[HSE06] one added water molecule (whole or as two hydroxyls) in amorphous In-Ga oxide (In:Ga = 1:2), at a site beside a void where it rests at charge 0 as two hydroxyls, with O bonded to Ga at 1.84 Å, Ga at 1.94 Å, and O bonded to Ga at 1.93 Å, Ga at 2.01 Å, Fermi level at the conduction band minimum, against water vapour (remark: a learned potential made the glass; not checked against measurements, and a related check on crystals missed; without dispersion; one site in one model): formation energy (charge 0) = -1.08 eV
[optB88-vdW//rev-vdW-DF2] CH₂OH on O/Ru(0001) at an O precoverage of 3.9 atoms/nm², 1.02 nm² cell (remark: the same calculation in rev-vdW-DF2 missed its lab check on clean surfaces): formation energy (against CH4(g), H2O(g) and H2(g)) = 0.96 eV, change in adsorption energy from the clean surface (positive if weaker) = 0.14 eV
[optB88-vdW//rev-vdW-DF2] CHCHCHC adsorbed on Ir(211) (remark: the same calculation in rev-vdW-DF2 missed its lab check): formation energy (against CH4(g) and H2(g)) = 3.19 eV
[DD-PBE0] O_i defect in amorphous In-Ga oxide, cation ratio In:Ga = 2:1, at a site where it rests at charge 0 as a peroxide ion, with O bonded to Ga at 1.96 Å, Ga at 2.23 Å, and O bonded to Ga at 1.96 Å, In at 2.28 Å, Fermi level at the conduction band minimum, against ½O2 (remark: a learned potential made the glass; not checked against measurements, and a related check on crystals missed; a single hole may be bound too weakly; one site in one model): formation energy (charge -1) = 0.39 eV
[rev-vdW-DF2] Ti(cyclo[CCHCHCHCHCH])(C6H6) adsorbed on Si-terminated C54-TiSi2(111) (remark: this method missed its lab check): formation energy (against Ti(s), CH4(g) and H2(g)) = 11.29 eV
[rev-vdW-DF2] atomic H adsorbed on Al/Sc-terminated Al3Sc(111) precovered with 13.8 Al per nm², 1.16 nm² cell (remark: this method missed its lab check on clean surfaces): formation energy (against H2(g)) = 0.06 eV, change in adsorption energy from the clean surface (positive if weaker) = 0.49 eV
[HSE06] F_i defect in amorphous In-Ga-Zn oxide, cation ratio In:Ga:Zn = 2:3:1, at a site where it rests at charge -1 as a fluoride ion, with F bonded to Ga at 2.06 Å, In at 2.16 Å, Ga at 2.27 Å, Fermi level at the conduction band minimum, against ½F2 (remark: a learned potential made the glass; not checked against measurements; one site in one model): formation energy (charge -1) = -3.36 eV
[HSE06] interstitial O₂ molecule in amorphous In-Ga-Zn oxide (In:Ga:Zn = 10:1:1), at a site beside a void where it rests at charge 0 as a triplet O2 molecule, with O bonded to Zn at 2.49 Å, and O bonded to no metal, Fermi level at the conduction band minimum, against O2 gas (remark: a learned potential made the glass; not checked against measurements, and a related check on crystals missed; without dispersion; one site in one model; includes a lasting rearrangement of the glass): formation energy (charge -1) = 0.86 eV, formation energy (charge -2) = -0.01 eV
[rev-vdW-DF2] CN adsorbed on Mo(111) (remark: this method missed its lab check): formation energy (against CH4(g), NH3(g) and H2(g)) = 0.59 eV
[rev-vdW-DF2] CHC on O/Rh(111) at an O precoverage of 13.9 atoms/nm², 1.01 nm² cell (remark: this method missed its lab check on clean surfaces): formation energy (against CH4(g) and H2(g)) = 5.22 eV, change in adsorption energy from the clean surface (positive if weaker) = 2.78 eV
[rev-vdW-DF2] Al(CH3CH(CH2)CH3)Cl adsorbed on Al-terminated θ-CuAl2(001) (remark: this method missed its lab check): formation energy (against Al(s), CH4(g), HCl(g) and H2(g)) = 0.32 eV
[rev-vdW-DF2] Hf(NH)I₂ on Hf/N-terminated HfN(100) (remark: this method missed its lab check; the program warned about an electronic state): formation energy (against Hf(s), HI(g), NH3(g) and H2(g)) = -5.89 eV
[HISS] substitutional chlorine impurity (Cl_O) in low-density (4.75 g cm⁻³) amorphous InGaZnO₄, at an O site originally bonded to Zn at 2.06 Å, In at 2.07 Å, In at 2.09 Å, Fermi level at the conduction band minimum, against ½Cl2 and ½O2 (remark: a learned potential made the glass; not checked against measurements; one site in one model; the ion has left its site, so it's more like an interstitial near a neutral vacancy): formation energy (charge -1) = 0.65 eV
[r2SCAN] fluorine substituting for oxygen in amorphous indium gallium zinc oxide (In:Ga:Zn = 1:3:2), at an O site originally bonded to Ga at 1.87 Å, In at 2.07 Å, In at 2.07 Å, Fermi level at the conduction band minimum, against ½F2 and ½O2 (remark: a learned potential made the glass; not checked against measurements; one site in one model): formation energy (charge +1) = -0.83 eV
[HISS] N-doped amorphous Ga-Zn-O (one N_O, Ga:Zn = 5:1), at an O site originally bonded to Ga at 1.80 Å, Ga at 1.83 Å, Zn at 2.03 Å, Fermi level at the conduction band minimum, against ½N2 and ½O2 (remark: a learned potential made the glass; not checked against measurements, and a related check on crystals missed; one site in one model): formation energy (charge +1) = 6.98 eV, formation energy (charge -1) = 3.27 eV
[r2SCAN+rVV10//rev-vdW-DF2] HCO on Mo/N-terminated β-Mo₂N(001) (remark: the same calculation in rev-vdW-DF2 missed its lab check): formation energy (against CH4(g), H2O(g) and H2(g)) = 0.52 eV
[rev-vdW-DF2] Ta(CH₃)I₄* on Al-terminated Al₃Ta(110) (remark: this method missed its lab check): formation energy (against Ta(s), CH4(g), HI(g) and H2(g)) = -4.29 eV
[r2SCAN+rVV10//rev-vdW-DF2] NiH(tmeda)Cl adsorbed on Al/Ni-terminated NiAl(110), tmeda: tetramethylethylenediamine (remark: the same calculation in rev-vdW-DF2 missed its lab check): formation energy (against Ni(s), CH4(g), NH3(g), HCl(g) and H2(g)) = 3.56 eV
[rev-vdW-DF2] CH₃C(CH₂)(CH₃)NH₂ on Cu(111) (remark: this method missed its lab check): formation energy (against CH4(g), NH3(g) and H2(g)) = 2.73 eV
[optB88-vdW//rev-vdW-DF2] W(OH)F₄ on tetragonal WSi₂(112) with Si termination (remark: the same calculation in rev-vdW-DF2 missed its lab check; some starts fell apart, so it may be short-lived): formation energy (against W(s), HF(g), H2O(g) and H2(g)) = -3.91 eV
[r2SCAN+rVV10//rev-vdW-DF2] CH3N(CH)CH adsorbed on Ni(111) (remark: the same calculation in rev-vdW-DF2 missed its lab check): formation energy (against CH4(g), NH3(g) and H2(g)) = 3.87 eV
[RPBE//rev-vdW-DF2] PO adsorbed on Si-terminated PtSi(011) (axes b < a < c) (remark: the same calculation in rev-vdW-DF2 missed its lab check): formation energy (against H2O(g), PH3(g) and H2(g)) = -0.66 eV
[HSE06 (relaxed in HSE06)] interstitial O in non-crystalline In₂O₃, at a site where it rests at charge 0 as a peroxide ion, with O bonded to In at 2.17 Å, In at 2.46 Å, In at 2.46 Å, and O bonded to In at 2.12 Å, In at 2.22 Å, Fermi level at the conduction band minimum, against ½O2 (remark: a learned potential made the glass; not checked against measurements, and a related check on crystals missed; one site in one model; includes a lasting rearrangement of the glass): formation energy (charge 0) = 0.87 eV, formation energy (charge -1) = 0.95 eV, formation energy (charge -2) = 0.12 eV
[HSE06] F-doped amorphous In-Zn-O (one F_O, In:Zn = 1:2), mean over 3 sites with 2 In + 1 Zn around the defect's anion, Fermi level at the conduction band minimum, against ½F2 and ½O2 (remark: a learned potential made the glass; not checked against measurements; the sites that gave a value needn't be typical; some sites trap no further electrons; some of its traps are shallow in r2SCAN, and may ionise in a larger cell): formation energy (charge -1) = 0.97 eV